Simulation summary

[harmonic transition-state theory on optB88-vdW//rev-vdW-DF2] reaction Ru(CH2CHCHCH2)(PhEt)* → Ru(CH2CHCHCH2)* + PhEt* on Ru(0001) precovered with 10.1 H per nm², 1.59 nm² cell, PhEt: ethylbenzene (remark: the same calculation in rev-vdW-DF2 missed its lab check on clean surfaces' barriers; the barrier may be far too high, as the path may not begin at the reactant's lowest pose; the search may have missed a lower arrangement of the layer; may be too fast, as any rise to the separated fragments isn't counted): log10(k_1/s⁻¹), forward step, T = 200 °C = 8.7, log10(k_1/s⁻¹), forward step, T = 300 °C = 9.5, log10(k_1/s⁻¹), forward step, T = 400 °C = 10.0, decadic logarithm of the reactive sticking coefficient at 300 °C in the absence of blocking by the layer = 0.0
[harmonic transition-state theory on optB88-vdW//rev-vdW-DF2] reaction Mo((CH3)3CN)2Cl2* + SiH3* → Mo((CH3)3CN)2Cl* + SiH3Cl* on Mo(110) (remark: the same calculation in rev-vdW-DF2 missed its lab check on barriers; only an estimate, as no saddle converged): log10 k_fwd (s⁻¹ per site, unit coverages) at 200 °C = 2.6, log10 k_fwd (s⁻¹ per site, unit coverages) at 300 °C = 4.3, log10 k_fwd (s⁻¹ per site, unit coverages) at 400 °C = 5.4, 300 °C reverse rate constant per site at unit coverages, log10(k/s⁻¹) = 11.8
[harmonic transition-state theory on rev-vdW-DF2] the reaction Al(acac)(CH3)* → Al(acac)* + CH3* on Rh(111), acac: acetylacetonate (remark: this method missed its lab check on barriers): log10(k_1/s⁻¹), forward step, T = 200 °C = 5.5, log10(k_1/s⁻¹), forward step, T = 300 °C = 6.7, log10(k_1/s⁻¹), forward step, T = 400 °C = 7.5, 300 °C reverse rate constant per site at unit coverages, log10(k/s⁻¹) = 8.0
[harmonic transition-state theory on RPBE//rev-vdW-DF2] surface reaction CH2CCH2(ads) + O(ads) → CH2CCH(ads) + OH(ads) on Ir(211): log10 k_fwd (s⁻¹ per site, unit coverages) at 200 °C = -2.6, log10 k_fwd (s⁻¹ per site, unit coverages) at 300 °C = 0.3, log10 k_fwd (s⁻¹ per site, unit coverages) at 400 °C = 2.3, 300 °C reverse rate constant per site at unit coverages, log10(k/s⁻¹) = 1.0